Simulation summary

Y4N2S3 [Pnnm], substitutional Zr impurity at the Y site (ZrY), 4g site at (0.21, 0.44, 0) by HSE06 (remark: further charges may be stable) => transition level ε(+1/0) measured from the VBM 1.80 eV, transition level ε(+1/0) measured down from the CBM 0.32 eV
strontium trisulfide [P-42_1m], substitutional F impurity at the S site (FS), crystallographic site 4e, x/a = 0.18, y/b = 0.68, z/c = 0.47 by DD-RSH-CAM => transition level ε(+1/0) measured from the VBM 0.71 eV, transition level ε(+1/0) measured down from the CBM 2.34 eV, transition level ε(0/-1) measured from the VBM 1.19 eV, transition level ε(0/-1) measured down from the CBM 1.86 eV
tungsten trioxide [Pbcm], O-site vacancy (VO), Wyckoff position 4d (0.5, 0.74, 0.25) by r2SCAN with HSE06 band edges (remark: further charges may be stable; The perfect crystal gains by a distortion that a defect or a carrier set off in another calculation, so it is probably unstable at 0 K, and these numbers are for the undistorted form) => transition level ε(+2/+1) measured from the VBM 2.73 eV, transition level ε(+2/+1) measured down from the CBM 0.02 eV, transition level ε(+1/0) measured from the VBM 2.75 eV, transition level ε(+1/0) measured down from the CBM 0.00 eV
BaPt2S3 [P4_12_12], substitutional F impurity at the S site (FS), Wyckoff position 8b at (0.17, 0.26, 0.75) by HSE06 (remark: further charges may be stable) => transition level ε(+1/-1) measured from the VBM 0.96 eV, transition level ε(+1/-1) measured down from the CBM 1.12 eV
chalcopyrite CuBSe2, substitutional Co impurity at the Cu site (CoCu) by r2SCAN with HSE06 band edges => transition level ε(+1/0) measured from the VBM 0.57 eV, transition level ε(+1/0) measured down from the CBM 1.82 eV, transition level ε(0/-1) measured from the VBM 2.37 eV, transition level ε(0/-1) measured down from the CBM 0.03 eV
potassium borohydride [P4_2/nmc], H-site vacancy (VH) by HSE06 => transition level ε(+1/0) measured from the VBM 3.42 eV, transition level ε(+1/0) measured down from the CBM 3.99 eV, transition level ε(0/-1) measured from the VBM 6.18 eV, transition level ε(0/-1) measured down from the CBM 1.22 eV
hafnon (hafnium silicate), Zn interstitial defect (Zn_i) by HSE06 => transition level ε(+2/0) measured from the VBM 5.39 eV, transition level ε(+2/0) measured down from the CBM 1.85 eV
Mg6GeO8 [Fm-3m], substitutional Sb impurity at the Ge site (SbGe) by DD-RSH-CAM (remark: further charges may be stable) => transition level ε(+1/-1) measured from the VBM 7.39 eV, transition level ε(+1/-1) measured down from the CBM 0.89 eV